First-principles data

Within a mean-field microkinetic model on r2SCAN+rVV10//rev-vdW-DF2 (worse than guessing on published processes), thermal ALD of Ir on Ir(111) from Ir(EtCp)(cod), then O3 (doses: 10 Pa for 2 s then 100 Pa for 10 s, with 5 s purges, cod: 1,5-cyclooctadiene) (remark: this model missed its lab check; the model has no sink for the precursor's carbon, so any that stays limits growth; saturation is unsure, as dense layers rebuild the surface; no growth of Ir, with solid IrO2 favoured; that may be false, as this functional puts deposition too far uphill) is found to have a net Ir growth per cycle (100 °C) of 0.00 atoms/nm², a net Ir growth per cycle (200 °C) of 0.00 atoms/nm² and a net Ir growth per cycle (300 °C) of 0.00 atoms/nm².
thermal ALD of IrSi on Si-terminated IrSi(011) (axes b < a < c) from Ir(Me-amd)(CO)2, then SiH2I2 (doses: 10 Pa for 2 s then 100 Pa for 10 s, with 5 s purges, Me-amd: N,N'-dimethylacetamidinate) was studied in a mean-field microkinetic model on rev-vdW-DF2 (worse than guessing on published processes) (remark: this model missed its lab check; growth from the precursor alone may be false; the precursor already loosens a ligand as it lands; the model has no sink for the precursor's carbon, so any that stays limits growth; some by-products' volatility is assumed; no growth of IrSi, with solid SiC favoured; that may be false, as this functional puts deposition too far uphill), where its net Ir growth per cycle (200 °C) equals 0.083 atoms/nm² and its net Si growth per cycle (200 °C) equals 0.14 atoms/nm².